Computed values

Pd$_3$Pt(11$\bar{2}$0) in P$\bar{6}$m2, film thickness 6.8 Å / HSEsol / calculated energy band gap 0.00 eV
NiTlO$_3$(0 0 1) in Pnma, film thickness 5.2 Å / HISS / calculated energy band gap 1.95 eV
Al$_3$Ga$_2$PdLi$_3$ in P$\bar{6}$2m / r²SCAN / calculated energy band gap 0.00 eV
Sc$_8$Te(10$\bar{1}$0) in P$\bar{6}$2m, film thickness 21.7 Å / HSE03 / calculated energy band gap 0.00 eV
ZrO$_2$(0 1 0) in C2/m, film thickness 7.4 Å / HSE / calculated energy band gap 5.12 eV; vs experiment: ZrO2 (phase not stated): band gap = 5.8 eV (gate oxide)
CuLa$_2$Ba in P$\bar{3}$m1 / HSE / calculated energy band gap 0.00 eV
TiSe$_2$, (001)-oriented slab, ~8 Å thick / HSE / calculated energy band gap 0.36 eV
La2Cu2O5 in Pbam, (100) surface, 5.4 Å film / HSE03 / calculated energy band gap 0.00 eV